DFT results

Formula  Case  Method  Remark  Transition level above valence band of amorphous InGa3Zn2O8 (+3/+2) [eV]
missing O atom with H added, near the boundary of amorphous Al2O3 on amorphous InGa3Zn2O8  0.3 Å into the amorphous InGa3Zn2O8 from interface 1  HSE06  one site in one model; one charge is only metastable; the passivant doesn't stay bonded at the defect; includes a wider rearrangement of the stack; its depth differs with its charge; this method missed its lab check  5.14